Computed values

hexagonal ZnO (P63mc) with H substituting for 6.25% of the O atoms (2.6×10²¹ cm⁻³), periodic array of neutral dopants, at the undoped r2SCAN lattice, site symmetry 3m, no spin-orbit coupling / HSE06 on r2SCAN geometries (remark: not checked against measurements; another form is close in energy, and other methods may prefer it) / dopant scattering potential for electrons (rms matrix element times cell volume, between states 0.60 Å⁻¹ apart and 1.05 eV from the band edge) 170 eV Å³
monoclinic HfO2 (P21/c, no. 14), V_O, fourfold O site, neutral, averaged over directions / PBEsol (partly with r2SCAN force constants) + T-matrix and Boltzmann transport (remark: the same calculation in r2SCAN missed its lab check; the host's anharmonic force constants fit less well than usual; a lower structure may have been missed; this charge state may not be the stable one) / lattice thermal conductivity at 300 K (1e17 defects/cm³) 13.1 W/(m K) / lattice thermal conductivity at 300 K (1e18 defects/cm³) 13.1 W/(m K) / lattice thermal conductivity at 300 K (1e19 defects/cm³) 13.1 W/(m K) / lattice thermal conductivity at 300 K (1e20 defects/cm³) 12.4 W/(m K) / lattice thermal conductivity at 300 K (1e21 defects/cm³) 9.02 W/(m K)
RhH(PF3)3 → RhH(PF3)2 + PF3 (gas phase) / B2GP-PLYP-D3(BJ)//ωB97X-D3(BJ) (remark: not checked against measurements) / bond dissociation energy at 0 K 1.88 eV
bare Mo(110), WF6 adsorbed, 1.12 nm² cell / r2SCAN+rVV10 (remark: the adsorbed molecule has a nearly broken bond) / change in the cell's dipole moment on adsorption (positive if its positive end points outward) -0.47 e Å / change in work function on adsorption 0.73 eV / zero-point correction to the adsorption energy -0.03 eV / harmonic entropy of adsorption (250 °C, 1 bar) -166 J/(mol K)